First-principles data

formula & space group & case & lab value & theory & result \\
\hline
MnP-type PdSi(0 0 1) & - & 9.3 Å thick layer & - & DFT-PBE & work function 4.70 eV \\
ordered WSe1.5Te0.5 & Cm & vanadium substituting for W (site 1 of 3), 1 out of 8 & - & r2SCAN+rVV10 & calculated widest gap near the Fermi level 0.822 eV; calculated gap between filled and empty levels 0.000 eV \\
RuO2 & P42/mnm & - & a = 4.51, c = 3.11 Å (tetragonal), density = 7.06 g/cm³ & DFT-PBEsol & lattice constant a 4.466 Å; lattice constant c 3.094 Å; density 7.160 g/cm³; mean distance to the nearest neighbour 1.934 Å; shortest distance between two atoms 1.934 Å \\
NiCuAl(1 0 0) & Imm2 & 4.1 Å thick layer & - & DFT-PBE & surface energy 1.89 J/m2 \\
ordered Mg0.4Zn0.6O & R3m & Mn substituting for Zn (site 3 of 3), with 11.1% manganese & - & DFT-PBEsol & net spin moment of the cell 4.962 μB; largest spin moment on one atom 4.265 μB \\
L10 NiFe(1 0 1) & P4/mmm & 4.1 Å thick layer & - & DFT-PBEsol & net magnetic moment 1.83 μB/atom \\
Sn3Se2Te(11-20) & P-3m1 & 8.7 Å thick layer & - & revTPSS & electron affinity 3.77 eV \\
Cu4Zn2HfTiSe8 & C2 & - & - & PET-MAD-S 1.6 (machine-learned potential) & bulk modulus 66 GPa \\